DFT results

| formula | symmetry | case | theory | remark | result |
|---|---|---|---|---|---|
| C9H5N | P-1 | under an applied pressure of 4 GPa | HLE16 | doubtful | hole effective mass (harmonic mean over directions) 2.920 mₑ |
| Sn2PbSrO6 | I-42m | (100) in-plane biaxial strain of -1.5% | DFT (LDA) | - | hole effective mass (harmonic mean over directions) 1.488 mₑ |
| Te2Se | P63mc | +3% uniaxial strain along [0001] | r²SCAN+rVV10 | doubtful | hole effective mass (harmonic mean over directions) 0.364 mₑ |
| C4H3FeO4P | Cc | - | rVV10 | doubtful | hole effective mass (harmonic mean over directions) 8.050 mₑ |
| Al7PSb6 | I-4m2 | - | MS0 | - | hole effective mass (harmonic mean over directions) 0.243 mₑ |
| HgAu2SiSSe3 | Cm | - | r²SCAN+D3(BJ) | - | hole effective mass (harmonic mean over directions) 0.493 mₑ |
| Ag3PTe2S2 | Pc | - | DFT-r2SCAN | - | hole effective mass (harmonic mean over directions) 0.678 mₑ |
| Mg3Zn3P4 | P-43m | - | DFT (LDA) | - | hole effective mass (harmonic mean over directions) 0.252 mₑ |
| CsTaCl6 | C2/m | - | DFT-r2SCAN | doubtful | hole effective mass (harmonic mean over directions) 3.317 mₑ |
| NaNbO3 | Pm-3m | at 8 GPa | v2-sregTM | doubtful | hole effective mass (harmonic mean over directions) 1.553 mₑ |
| WCa3O6 | P2_1/c | (100) in-plane biaxial strain of +1.5%, no out-of-plane cell relaxation | DFT-PBEsol | doubtful | hole effective mass (harmonic mean over directions) 4.145 mₑ |
| BN | Fmm2 | +3% shear strain between [100] and [010] | DFT (LDA) | - | hole effective mass (harmonic mean over directions) 0.896 mₑ; strain-induced change in total energy 0.342 meV atom⁻¹; shear stress σ_s 0.421 GPa |
| BiAsS3 | R3m | - | MGGAC | doubtful | hole effective mass (harmonic mean over directions) 0.707 mₑ |
| C2H6Hg | P21/c | on the lattice of C2H6Zn | mBEEF | doubtful | hole effective mass (harmonic mean over directions) 1.434 mₑ |
| CdBe4Te5 | I-4m2 | - | MGGAC | - | hole effective mass (harmonic mean over directions) 0.421 mₑ; median energy of optical excitations 6.066 eV |
| NaGeBiTe3 | P3m1 | [0001] axis strained uniaxially by +2% | DFT-r2SCAN | - | hole effective mass (harmonic mean over directions) 0.453 mₑ; strain-induced change in total energy 1.429 meV atom⁻¹; axial stress under uniaxial loading (tensile positive) 0.772 GPa |